According to HSE06+D3(BJ), 1T-VSe2 (+1% uniaxial strain along [0001]) has a density of states within about 0.2 eV of the Fermi level of 0.203 states/eV per atom, a spin polarisation near the Fermi level of 75.76 %, a largest spin moment on one atom of 1.282 μB, an energy relative to the unstrained cell of 0.352 meV/atom and a uniaxial stress, positive in tension of 0.516 GPa. At the r2SCAN level, Zr3TeSe5 (space group P31m) (on the lattice of Ti3TeSe5) shows a density of states within about 0.2 eV of the Fermi level of 0.187 states/eV per atom. According to HSE06+D3(BJ), Ca2GaAl (space group R3m, rhombohedral) (on the lattice of Ba2GaAl) has a density of states within about 0.2 eV of the Fermi level of 0.314 states/eV per atom and a mean Fermi velocity of 4.560 10⁵ m/s. According to WC, In2AlNSb2 (space group P3m1, trigonal) has a density of states within about 0.2 eV of the Fermi level of 0.203 states/eV per atom.